First-principles data

At the optB88-vdW//rev-vdW-DF2 level, NH3* → NH2* + H* on Rh(100) (remark: not checked against measurements) shows a ΔE_r (each adsorbed species calculated separately) of -0.14 eV.

According to rev-vdW-DF2, the reaction Sc(Me-amd)3* → Sc(Me-amd)2* + Me-amd* on Sc/Si-terminated ScSi(010) (axes c < a < b) (Me-amd: N,N'-dimethylacetamidinate) (remark: this method puts whole depositions too far uphill) has a ΔE_r (each adsorbed species calculated separately) of -0.80 eV.

According to HSE06-D3(BJ)//r²SCAN+rVV10, the etch step (*Si)(*SiH)SiI2 → the surface without it + SiI2(g) (SiI2 leaving; once the site has reacted with 1 HI) on H-terminated Si(110) (one H per surface Si atom) (1.25 nm² surface cell) (remark: not checked against measurements) has a ΔE (adsorbed products, before desorption) of 0.59 eV.

According to HSE06-D3(BJ)//r²SCAN+rVV10 with a ωB97M-V cluster correction, the etch step (*O)2SiF2 + HCl(g) + NH3(g) → (*O)SiClF2 + *OH + NH3(g) (HCl breaking the Si-O back bond, with NH3 as the proton's relay) on hydroxylated α-quartz SiO2(0001) (9.7 geminal silanols/nm²) (1.44 nm² surface cell) (remark: not checked against measurements) has an overall reaction energy (isolated reactants to isolated products) of 0.70 eV and a final-state energy relative to the separated reactants (products still adsorbed) of 0.19 eV.

At the r²SCAN+rVV10//rev-vdW-DF2 level, the reaction Zr(MeCp)* → Zr* + (MeCp)* on Al-terminated D023-ZrAl3(110) (remark: this method puts whole depositions too far uphill) shows a ΔE_r (each adsorbed species calculated separately) of 2.03 eV.

According to r²SCAN+rVV10, the etch step (*Br)2(*O)2(*OH)3YBr → the surface without it + YBr3(g) (YBr3 leaving; once the site has reacted with 3 HBr) on bare (111) facet of bixbyite-structured Y2O3 (1.94 nm² surface cell) (remark: not checked against measurements) has an E_rxn to the isolated products of 5.87 eV.

At the HSE06-D3(BJ)//r²SCAN+rVV10 level, the ligand transfer F* + AlCl(CH3)2 → Cl* + AlF(CH3)2, which hands Cl to a top Ni atom (originally bonded to 5 F) on (110)-oriented NiF2 surface (1.20 nm² surface cell) (remark: not checked against measurements; the ligand ends on another atom) shows a reaction energy from the most strongly bound state found to the separated products of 2.15 eV.

According to r²SCAN+rVV10, the reaction Ta-N + HBr → Ta-Br + H-N of one molecule with one Ta-N bond in amorphous Ta3N5 (at one 2.04 Å bond picked as typical, with the attacked Ta bonded to 5 N, and the leaving N to 4 Ta at angles of 97°, 98° and 140° to the bond) (remark: this method missed its lab check on reaction energies; a learned potential made the glass; other bonds change too; the search is unsure in glasses with a metal; the molecule splits at another bond first; the attacked bond doesn't fully break) has an energy change on reaction, starting from the free gas and the gas-free glass (negative when favoured) of 2.41 eV.

According to r²SCAN+rVV10//rev-vdW-DF2, the reaction Ru(cyclo[C(C(CH3)2)CHCHC(CH3)CHCH])(chd)* → Ru(chd)* + cyclo[C(C(CH3)2)CHCHC(CH3)CHCH]* on Ru(10-11) (chd: 1,3-cyclohexadiene) (remark: this method puts whole depositions too far uphill; an adsorbate's ring lies on the surface, and has nearly left its metal) has a ΔE_r (each adsorbed species calculated separately) of -0.37 eV.

According to optB88-vdW//rev-vdW-DF2, the reaction Al(N(CH3)2)* → Al* + N(CH3)2* on Al/Rh-terminated RhAl(110) precovered with 5.9 P per nm² (surface cell area 1.01 nm²) (remark: this method puts whole depositions too far uphill; the surface itself rearranges) has a ΔE_r (each adsorbed species calculated separately) of 1.04 eV.

According to rev-vdW-DF2, the reaction NH3* → NH2* + H* on Si/Ti-terminated C54-TiSi2(131) (axes a < b < c) (remark: not checked against measurements) has a ΔE_r (each adsorbed species calculated separately) of 0.10 eV.

According to r²SCAN+rVV10, the reaction H* + H* → H2(g) (recombinative desorption) at two top atoms that face each other across a trough (Ge-H and Ge-H) on H-terminated Si(110) (1.25 nm² surface cell) (remark: not checked against measurements) has a reaction energy ΔE_r to the isolated products of 1.74 eV, a ΔE(ads. products), pre-desorption reaction energy of 1.72 eV and a product desorption energy of 0.02 eV.

According to RPBE//rev-vdW-DF2, CH3CH2I* → C2H5* + I* on Pt(111) (remark: not checked against measurements) has a ΔE_r (each adsorbed species calculated separately) of -1.00 eV.

According to optB88-vdW//rev-vdW-DF2, the reaction Ir(C2H4)2(Cp)* + O* → Ir(cyclo[CCHCHCHCH])(C2H4)2* + OH* on Ir(211) (remark: this method puts whole depositions too far uphill; an adsorbate's ring lies on the surface, and has nearly left its metal) has a ΔE_r (each adsorbed species calculated separately) of -0.37 eV.

According to r²SCAN+rVV10, the reaction PHC(CH3)3* → PH* + H* + CH2C(CH3)2(g) (β-hydride elimination; the group's β H atom goes to a surface Sb atom that is three or more bonds from its site) at two bonded surface atoms (Ga-PHC(CH3)3 and Sb-H) on otherwise clean GaSb(110) (1.58 nm² cell) (remark: not checked against measurements) has a reaction energy ΔE_r to the isolated products of 3.09 eV, a ΔE(ads. products), pre-desorption reaction energy of 2.76 eV and a product desorption energy of 0.33 eV.

At the optB88-vdW//rev-vdW-DF2 level, the reaction RuCl2(CO)3* + AlCl2* → RuCl(CO)3* + AlCl3* on Al/Ru-terminated RuAl(110) (remark: this method puts whole depositions too far uphill) shows a ΔE_r (each adsorbed species calculated separately) of -0.75 eV.

At the r²SCAN+rVV10 level, the etch step *TaCl2 + *Cl → TaCl3(g) (the Ta is an adatom, and takes Cl from the terrace) on Ta(110) with 0.8 Cl/nm² on the terrace (1.23 nm² surface cell) (remark: not checked against measurements; a structure isn't fully relaxed; its electronic state is in doubt) shows a reaction energy with the adsorbed products as the final state of 0.57 eV and an E_des of the gaseous product of 5.19 eV.

At the optB88-vdW//rev-vdW-DF2 level, the loss of one Br atom from adsorbed MoBr2 to the Mo(110) surface, leaving MoBr* and Br*, at a bromine precoverage of 6.2 atoms per nm² (surface cell area 1.12 nm²) (remark: this method puts whole depositions too far uphill; an adsorbed state may be short-lived) shows a ΔE_r (each adsorbed species calculated separately) of -0.88 eV.

At the r²SCAN+rVV10 level, the reaction SiH2(g) → SiH2* (addition to dangling bonds; the Si atom bridges the two sites) at the two atoms of one dimer (bare Si and bare Si) on 2×1-reconstructed 3C-SiC(001) surface, otherwise fully H-terminated (1.52 nm² surface cell) (remark: not checked against measurements; a structure isn't fully relaxed) shows a reaction energy for the lowest-energy site found, from separated reactants to product of -4.01 eV.

According to RPBE//rev-vdW-DF2, the surface dissociation step SiCl3F* + * → SiCl2F* + Cl* on Si/Ti-terminated Ti5Si3(0001) (remark: not checked against measurements; the program warned about an electronic state) has a ΔE_r (each adsorbed species calculated separately) of -1.88 eV.

According to rev-vdW-DF2, the reaction Si3H8* → SiH3SiH2SiH2* + H* on Si-terminated IrSi(011) (axes b < a < c) precovered with 4.4 PF3 per nm² (1.57 nm² cell) (remark: not checked against measurements) has a ΔE_r (each adsorbed species calculated separately) of -0.74 eV.

According to rev-vdW-DF2, the surface reaction H2(ads) → 2 H(ads) on H-precovered tetragonal WSi2(112) (Si termination, 9.6 H/nm²) (surface cell area 1.24 nm²) (remark: not checked against measurements; the layer rearranges into a higher form than its reference, and a lower one may exist) has a ΔE_r (each adsorbed species calculated separately) of 0.10 eV.

According to rev-vdW-DF2, the elementary step AlH(CH3)2* ⟶ AlH(CH3)* + CH3* on Al3Ti(110) (Al termination) precovered with 3.6 N(CH3)2/nm² (surface cell area 1.4 nm²) (remark: this method puts whole depositions too far uphill; the layer rearranges into a higher form than its reference, and a lower one may exist; an adsorbed state may be short-lived; it may split as it lands) has a ΔE_r (each adsorbed species calculated separately) of -0.46 eV.

At the r²SCAN+rVV10//rev-vdW-DF2 level, the elementary step PCH3* → CH3* + P* on the Al/Cu-terminated η2-CuAl(001) surface, with cell axes ordered b < c < a (remark: not checked against measurements) shows a ΔE_r (each adsorbed species calculated separately) of -0.67 eV.